Computed values

wurtzite AlN (space group P63mc), scandium–sulfur defect pair (Sc(Al)–S(N)), charge 0, spin 1/2, about Cs symmetry, nucleus: Al with 3 N at 1.85 to 1.87 Å and 1 S at 2.19 Å, 3.8 Å from the atom with the most spin by PBEsol on HSE06 geometries (remark: the isotropic part lacks core polarization) -> ²⁷Al isotropic hyperfine coupling constant 65.7 MHz, axial part b of the aluminum-27 hyperfine interaction (A∥ = A_iso + 2b) 2.69 MHz